First-principles data

Crystal & Symmetry & System & Theory & Remark & Result \\
\hline
CuGaSTe & I2$_{1}$2$_{1}$2$_{1}$, #24 & - & LDA & doubtful: the gap is so narrow that the bands may be inverted & electron effective mass 0.06 m0 \\
Y$_{2}$Ni$_{3}$P$_{4}$ & P-4m2, #115 & - & PET-OMat-S (machine-learned potential) & - & C$_{44}$ 95.66 GPa; polycrystalline Poisson's ratio ν (Hill average) 0.243; longitudinal wave velocity of the polycrystalline aggregate 6.418 km/s; isotropic aggregate V$_{S}$ 3.739 km/s; Debye temperature Θ$_{D}$ from the average sound velocity 498.2 K \\
CoNiAl$_{2}$ & P4/mmm, #123 & in the CoNiZn$_{2}$ lattice & HSE06 & without LO-TO splitting & maximum zone-center phonon frequency (no LO-TO splitting) 380 cm⁻¹ \\
WSnS$_{2}$Se$_{2}$ & P-6m2, #187 & - & HSE06+D3(BJ) & - & electronic DOS in a window of about ±0.2 eV centered on the Fermi energy 0.207 states/eV per atom \\
SnSi2Ge2 & Cm & - & LDA & doubtful: it includes the strain energy of another functional's geometry & ΔH$_{mix}$ relative to SnSi$_{4}$ (C2/m) and SnGe$_{4}$ (C2/m) 14.53 meV per atom \\
NaSe & P6$_{3}$/mmc, #194 & - & PBEsol & - & cell volume per atom 25 Å³ per atom \\
Zn2Si & Fm-3m & - & HSE06 & - & cell volume per atom 17 Å³ per atom \\
AgCuCdSiSe$_{4}$ & I-4, #82 & [110] axis strained by +3.6%, remaining dimensions unchanged & PBEsol & without LO-TO splitting & maximum zone-center phonon frequency (no LO-TO splitting) 376 cm⁻¹ \\